Computed values

C vacancy with added 4 H near the interface of SiO2 on the polar faces of 4H-SiC, 3.8 Å into the 4H-SiC from interface 1, the Si face, (0001), of 4H-SiC against SiO2
functional: HSE06
remark: one site in one model; this method missed its lab check
(+2/0) charge transition level above the VBM of 4H-SiC: 0.59 eV